Computed values

Calculations on the gas-phase reaction TaCl3(NH2)2 → TaCl3(NH2) + NH2 with a collision-limit estimate on ωB97M(2)//PBE0-D3(BJ) (remark: not checked against measurements) yield a log10 of the upper limit to the high-pressure-limit rate constant (s⁻¹) at 200 °C of -20.8, a log10 of the upper limit to the high-pressure-limit rate constant (s⁻¹) at 300 °C of -13.9 and a log10 of the upper limit to the high-pressure-limit rate constant (s⁻¹) at 400 °C of -9.1.